Simulation summary

| Compound | Symmetry | Case | Method | Remark | Substitutional energy [eV] |
|---|---|---|---|---|---|
| Ta2O5 (tantalum pentoxide) | Cmmm, #65 | Mo(Ta) center, 1 in 8 | DFT (r2SCAN) | doubtful: it includes the strain energy of another functional's geometry | 3.85 |
| SnGe2SeTe2 | P3m1, #156 | Sb(Te) center (3-fold site), 1 in 8 | DFT (PBE) | - | 0.68 |
| sillimanite (Al2SiO5) | Pnma | Ge substituting for Si, 1 in 4 | DFT (PBEsol) | doubtful: it includes the strain energy of another functional's geometry | 3.68 |
| face-centered cubic iridium | - | Pd(Ir) center, 1 in 27 | PET-OMAD-S (machine-learned potential) | - | 0.36 |
| Ge2Si | P-1 | Sn substituting for Ge (site 3 of 4), 1 in 16 | DFT (PBE) | doubtful | 0.38 |
| Al8Cu3Ru | C222, #21 | Li(Cu) center (site 2 of 3), 1 in 9 | DFT (PBEsol) | doubtful: it includes the strain energy of another functional's geometry | 0.52 |
| InTe | P63/mmc | P substituting for Te, 1 in 16 | MACE-MPA-0+D3(BJ) (machine-learned potential) | - | 0.96 |
| Sn2ZnMgO6 | R3, #146 | Bi(Sn) center (site 2 of 2), 1 in 8 | PBE+D3(BJ) | doubtful: it includes the strain energy of another functional's geometry | 2.84 |
| Si2GeN4 | P1, #1 | Sb(Ge) center (site 2 of 4), 1 in 4 | MACE-MPA-0 (machine-learned potential) | - | 2.85 |
| SnGe3Si8 | P3m1 | B substituting for Si (site 4 of 8), 1 in 24 | revPBE | doubtful: it includes the strain energy of another functional's geometry | 0.73 |
| Nb4ZrHf3N8 | P-6m2, #187 | B(N) center (next to 3 Hf and 3 Nb), 1 in 16 | MACE-MPA-0 (machine-learned potential) | - | 1.80 |
| Co2CeSi2 | I4/mmm, #139 | Y(Ce) center, 1 in 5 | DFT (r2SCAN) | - | -0.48 |